{"compound": "monoclinic Al₆P₄SbAs", "space_group": "No. 8", "method": "GGA-PBE", "remark": "doubtful: it includes the strain energy of another functional's geometry", "energy of mixing from Al3P2As and Al3P2Sb in the Imm2 structure [meV/atom]": 5.196}